Simulation summary

cubic PbHgPd2 [Fm-3m] by r2SCAN+rVV10 => G 22 GPa, Young's modulus 62 GPa
orthorhombic NbGe3 [F222] by r2SCAN => E_f -0.1 eV per atom
orthorhombic Fe6Ca5O14 [Cmc21] by r2SCAN => E_f -2.3 eV per atom
tetragonal CoNbY [I4/mmm] by r2SCAN => E_f 0.1 eV per atom
rhombohedral TiSc2MgS6 [R-3] by HSE06 => calculated minimum direct band gap 2.14 eV
MnTiN2 [P2/c] by SCAN => magnetization M 0.0 Bohr magnetons per atom
Zr2W2Mn3 [P6/mmm] by r2SCAN => maximum on-site magnetic moment 2.99 Bohr magnetons, magnetisation μ_0M 0.00 T, magnitude of the spin polarisation of the Fermi-level density of states 0.00 %, ferromagnetic stabilization energy relative to the lowest competing magnetic order -150 meV per magnetic atom
tetragonal Si3BP5 [P-4] by r2SCAN+rVV10 => E_f -0.2 eV per atom
Ni3Ge2 [R-3m], (0001) surface, no spin by r2SCAN => electron work function 4.8 eV
monoclinic GaFe2K3O6 [P21] by r2SCAN => maximum on-site magnetic moment 3.58 Bohr magnetons, magnetisation μ_0M 0.00 T, ferromagnetic stabilization energy relative to the lowest competing magnetic order -396 meV per magnetic atom
triclinic Au2Mn2O5 [P-1] by r2SCAN+U => E_f -1.2 eV per atom
trigonal ThMgN2 [P3m1] by r2SCAN => magnetization M 0.0 Bohr magnetons per atom
orthorhombic Sc2Si2N4Se [Pmn21] by r2SCAN+rVV10 => E_f -1.5 eV per atom
TaRhCu [Cmcm], (100) surface by r2SCAN => γ_surf 2.2 J m-2
monoclinic V2Bi2O7 [Cc] by r2SCAN+U => crystallographic density D_x 7.43 g/cc, formation energy ΔE_cp relative to the most competing phases 47 meV/atom
orthorhombic TlCdAs [Pnma] by r2SCAN => calculated band gap E_g 0.2 eV
hexagonal Sn2SbO6 [P-6c2] by r2SCAN+rVV10 => cell volume per atom 13 Å^3/atom
monoclinic Mo5O14F2 [Cm] by r2SCAN+rVV10 => bulk modulus B 57 GPa
tetragonal FeWMg2 [P4/nmm] by r2SCAN => E_f 0.0 eV per atom
tetragonal V2MgSe4 [I-4m2] by r2SCAN+rVV10 => crystallographic density D_x 4.80 g/cc, formation energy ΔE_cp relative to the most competing phases 83 meV/atom, E_coh per atom 4.27 eV per atom
cubic CoFeMnGe [F-43m] by r2SCAN => cell volume per atom 11 Å^3/atom
triclinic WSr2O4S [P-1] by r2SCAN => E_f -2.7 eV per atom
Ba2CaMnSe4 [Cmc21] by r2SCAN => cell volume per atom 31 Å^3/atom
monoclinic BaB3C2N [C2/c], (001) slab by r2SCAN => electron work function 2.0 eV
orthorhombic MoYb2N4 [P21212] by r2SCAN => crystallographic density D_x 9.29 g/cc, formation energy ΔE_cp relative to the most competing phases 43 meV/atom, E_coh per atom 5.20 eV per atom
ScTi3Sb4 [R-3m] by r2SCAN+rVV10 (remark: the magnetic order is undecided) => maximum on-site magnetic moment 0.35 Bohr magnetons, magnetisation μ_0M 0.00 T, magnitude of the spin polarisation of the Fermi-level density of states 0.00 %, ferromagnetic stabilization energy relative to the lowest competing magnetic order -1 meV per magnetic atom
triclinic Al8Fe4La [P1], j: 0.79, double counting: fixed, kelvin: 600 by PBEsol+DMFT at 600 K with J = 0.79 eV and a fixed double counting => share of the density of states projected onto magnetic ions at the poorer gap edge in dynamical mean-field theory (0 if there is no gap or a wide band sets it) 0.00 %
LaWO5 [Cmcm] by r2SCAN+rVV10 => magnetization M 0.0 Bohr magnetons per atom
cubic ZnCo2Ta [Fm-3m] by r2SCAN => bulk modulus B 194 GPa
monoclinic FeZn3O4 [Cm] by r2SCAN+U => magnetization M 0.0 Bohr magnetons per atom
B5C2N5 [P3m1] by r2SCAN => E_f -1.0 eV per atom
triclinic copper ferrite (CuFe2O4) [P-1] by r2SCAN+U => bulk modulus B 159 GPa